First-principles data

CoSbS in P2$_{1}$3
functional: HSE
calculated band-gap energy: 1.4 eV
lab value: CoSbS (phase not stated): band gap = 0.69 eV (from high-temperature resistivity, resistivity Arrhenius fit)

LiLuIn in P6$_{3}$/mmc
functional: r²SCAN
calculated band-gap energy: 0.0 eV

Mn2Co4InSb in P4/mmm
functional: GGA-PBE
calculated band-gap energy: 0.0 eV

Ge$_{2}$As in R-3m
functional: HSE
calculated band-gap energy: 0.0 eV